Simulation summary

r²SCAN with a full core hole predicts that an O atom (neighbours Ga at 1.86 Å (which has 4 O), Zn at 1.96 Å (4 O), In at 2.07 Å (5 O)) in amorphous oxide with a metal composition of In:Ga:Zn = 4:1:1 (quenched structure 7, no defects, broadening of 1 eV, energy axis shifted so the ZnO peak matches experiment) (remark: such values missed their lab check; a learned potential made the glass) has an O K-edge absorption onset at a cross section of 0.25 Mb of 531.97 eV, an O K-edge XAS intensity-weighted average energy (IWAE, 528–548 eV) of 538.68 eV, an oxygen K-edge absorption peak energy (1st of 3 peaks) of 534.6 eV, a photon energy of O K-edge absorption peak 2 of 3 of 536.4 eV and an O K-edge XANES peak position (peak 3 of 3) of 544.6 eV.
GGA-PBEsol gives polar orthorhombic (Pca21) ZrO2 with uncompensated vacancies on 3.12% of the O sites ((001) film at +2% biaxial strain, Zr32O62 cell, uniform polarization reversal through the tetragonal structure) (remark: not checked against measurements; an electronic state is unsure; the tetragonal structure is distorted) an energy of the switched state relative to the initial state, with the dopant sites unchanged of 0.2 meV per formula unit.
r²SCAN on HSE06 geometries predicts that the (C_Si–Mg_Si) defect complex in 4H-SiC (4H polytype, charge -1, spin 1/2, on the quasi-cubic site of Si and the quasi-cubic site of Si, about C1 symmetry, nucleus: Mg with 4 C at 2.07 to 2.26 Å, part of the defect, 2.26 Å from the atom with the most spin) (remark: the isotropic part lacks core polarization) has an isotropic part of the ²⁵Mg hyperfine tensor of 3.18 MHz and a ²⁵Mg axial hyperfine parameter b (A∥ = a + 2b) of -3.11 MHz.
r²SCAN+rVV10 on rescaled r²SCAN geometries predicts that one Br atom captured by the Ta monovacancy in cubic C1 Ta1 (space group #225) (remark: not checked against measurements; the small cell strains the interstitial, raising its energy) has a common logarithm of the vacancy content per matrix atom that puts half of the Br in Br–vacancy complexes at 100 °C of -68.7, a common logarithm of the vacancy content per matrix atom that puts half of the Br in Br–vacancy complexes at 400 °C of -38.4 and a common logarithm of the vacancy content per matrix atom that puts half of the Br in Br–vacancy complexes at 800 °C of -24.4.